Computed values

In the lab, MgO (Fm-3m) shows a band gap of 7.7 eV (rock salt). At the GW (G0W0 from PBEsol) level, periclase (MgO) shows a calculated VBM–CBM gap of 7.2 eV.